DFT results

Compound & Symmetry & System & Method & Remark & Result \\
\hline
interstitial Ga near a-SiO$_{2}$ on a-InGaZnO$_{4}$, model 2 & - & 0.5 Å into the amorphous InGaZnO4 from interface 2, bonded to 5 O at charge +3, bonded to 1 In + 3 O at charge +1, Fermi level at the VBM of amorphous InGaZnO4, against α-Ga & r²SCAN & one site in one model; includes a wider rearrangement of the stack; the defect moves or rebonds away from this site; its depth differs with its charge; not checked against measurements & formation energy (q = +3) -5.70 eV \\
the aqueous oxidation of the Si-Si bond of Si(SiH3)(OH)2-SiH3 (a cluster model of silicon) by HO2⁻ & - & 2 further explicit waters, etchant at 1 mol/L, multistep oxidation & ωB97M-V/C-PCM//B3LYP-D4 & this method missed its lab check & Gibbs energy change ΔG for forming the prereaction complex from the separated reactants at 25 °C -14.2 kJ mol⁻¹; G(TS1) − G(separated reactants) for Si–O formation at 25 °C 8.7 kJ mol⁻¹; Gibbs free energy of the intermediate (adduct) relative to the separated reactants at 25 °C -11.1 kJ mol⁻¹; TS2 free energy relative to the sum of the isolated reactants (Si-O forms as Si-Si and O-O break with H transfer, T = 25 °C) -1.1 kJ mol⁻¹; ΔG$_{PC}$ relative to isolated reactants (T = 25 °C) -564.0 kJ mol⁻¹ \\
amorphous SiO2 with 4.1 OH per nm² & - & surface O atom (bonded to Si, and to Ti of the adsorbate; 0.5 Å below the adsorbate-free surface's top heavy atom; one of 2 alike) beside the adsorbed product of the step O-H* + O-TiI3* → (O)2TiI2* + HI (earlier: TiI4 binds at O-H and loses I as HI), coverage 0.69 per nm² & r2SCAN+rVV10 & one small patch, and a learned potential made the glass; the surface is metastable, as it has a lower form; the product may have lower forms & internuclear distance of the oxygen-silicon bond 1.63 angstrom; O–Ti(ads) bond length 1.77 angstrom \\
reaction Sc(MeCp)3(g) + 1/2 Si2H6(g) → ScSi(s) + 3 cyclo[C(CH2)CHCHCHCH](g) + 3 H2(g) & - & - & ωB97M(2) with measured sublimation enthalpies and rev-vdW-DF2's formation energy of the solid & the same calculation in ωB97M-V missed its lab check & reaction enthalpy at 298 K 5.34 eV \\
InF$_{3}$(01-12) facet & - & ligand transfer F* + HI → I* + HF, which hands I to a top In atom (originally bonded to 6 F), cell area 1.17 nm² & ωB97M-V//r2SCAN+rVV10 & not checked against measurements & ΔE of the deepest bound state found vs. the separated reactants -1.65 eV; reaction energy from the strongest-bound state located to the separated products 1.05 eV \\
one adsorbed Fe atom on an Ta(100) substrate & - & - & transition-state theory on r2SCAN+rVV10 & this method missed its lab check on barriers; functionals disagree on its spin & hop frequency per pathway in the easiest direction at 25 °C 1.8e-09 s⁻¹; hop frequency per pathway in the easiest direction at 100 °C 3.7e-05 s⁻¹; hop frequency per pathway in the easiest direction at 250 °C 3.1 s⁻¹; hop frequency per pathway in the easiest direction at 400 °C 1600 s⁻¹ \\
TiSi2 & Cmcm & Pd migration by the vacancy mechanism, on Si's site, paired with a vacancy of Si, axes a < c < b & PBEsol on r2SCAN geometries & not checked against measurements; activation energies built on it missed their lab check & migration barrier within the (010) plane 1.14 eV; upper bound on the migration barrier for three-dimensional diffusion 2.46 eV; energy of the highest solute–vacancy exchange transition state above the lowest-energy solute–vacancy pair 1.14 eV \\
O vacancy in amorphous In-Ga-Sn-Zn oxide (In:Ga:Sn:Zn = 2:1:1:2) & - & average of 3 O sites with 2 In, 1 Ga and 1 Zn as nearest neighbors & HSE06 & a learned potential made the glass; probably too shallow; leaves out levels buried in the valence band; some of its traps are shallow in r2SCAN, and may ionise in a larger cell & E$_{d}$ − E$_{C}$ (filled KS defect level), q = 0 -0.98 eV \\
hydroxylated α-Al2O3(0001), with 15.3 bridging OH per nm² & - & Si atom (in a molecule with no bond to the surface; bonded to N and 3 C) of intact adsorbed trimethyl(pyrrolidino)silane, coverage 0.73 per nm² & PBEsol ΔSCF on r2SCAN+rVV10 geometries & not checked against measurements & core-level Si 2p3/2 binding-energy shift (relative to Si bonded to N and 3 C in gaseous SiMe3(NC4H8)) -0.65 eV \\
monoclinic HfO2 & P21/c & Al on Hf's site next to In on Hf's site, charge -1, spin 1/2, about C1 symmetry, nucleus: Hf with 7 O at 2.03 to 2.29 Å, 2.13 Å from the atom with the most spin & HSE06 & this charge is never the stable one; the isotropic part lacks core polarization & ¹⁷⁷Hf principal hyperfine coupling constant (smallest in magnitude) -22.7 MHz; principal component of A(¹⁷⁷Hf) with the second-largest magnitude -24.5 MHz; ¹⁷⁷Hf principal hyperfine coupling constant (largest in magnitude) -25.2 MHz \\
β-Ga$_{2}$O$_{3}$ & No. 12 & defect pair of a substitutional Ti impurity at the Ga site and a substitutional Li impurity at the Ga site, charge +1, spin 1, on the Ga site with 4 O at a mean 1.84 Å and the Ga site with 6 O at a mean 2.00 Å, about C1 symmetry, nucleus: O with 2 Ga at 1.89 to 2.01 Å and 1 Li at 1.93 Å, with the most spin & DD-PBE0 on HSE06 geometries & - & a$_{iso}$(¹⁷O) -31.0 MHz; anisotropic part b of the ¹⁷O hyperfine interaction (A∥ = a$_{iso}$ + 2b) -63.5 MHz; ¹⁷O NQCC -12.5 MHz; Voronoi atomic spin population ρ 0.831 electrons \\
amorphous ternary oxide containing gallium and zinc in a mole ratio of 1 to 1 & - & Ga atom (bonded to 4 O; 3.40 Å from the defect) at an O vacancy with one H 2.4 Å away (charge -1; as H on metal; the missing O was bonded to 1 Ga and 2 Zn; the metals nearest to the vacant site are Ga at 1.4 Å, Zn at 1.6 Å, Zn at 1.7 Å, Ga at 3.3 Å and Ga at 3.4 Å) & LAK on r2SCAN geometries & such values missed their lab check; a learned potential made the glass; metals trap two of the electrons & ⁷¹Ga C_Q 14.9 MHz \\